## trigonal MoTaC₂ in P3m1, no. 156
PBEsol results
atomic volume: 12.3 Å³ per atom

## In3GaAl2N6 in P3m1, +2.4% biaxial strain in the (0001) plane
AM05 results
atomic volume: 13.5 Å³ per atom

## tetragonal Rb₂K₂OBr₂ in I4/mmm, no. 139
MACE-MPA-0 (machine-learned potential) results
atomic volume: 34.4 Å³ per atom

## SnTe3 in P4/mmm
MS-PBEl results
atomic volume: 31.7 Å³ per atom